The reaction O-H* + Hf(OiPr)4 → O-Hf(OiPr)3* + iPrOH (first ligand exchange) on α-cristobalite SiO2(101) with 4.9 single Si-OH groups per nm² (in-plane supercell area 1.63 nm²) was studied in r²SCAN+rVV10, where its product-state bond length of the newly formed Hf–O bond equals 1.95 Å.